DFT results

| formula | symmetry | system | method | remark | energy relative to the unstrained structure [meV/atom] | average in-plane stress (tensile positive) [GPa] |
|---|---|---|---|---|---|---|
| IrCoNi₂Si₄ | Pm | biaxial ε∥ = -1.2%, (001) plane | GFN1-xTB (tight binding) | doubtful: it relaxed to a cell whose proportions differ from the given one's by over 8% | 2.148 | -2.410 |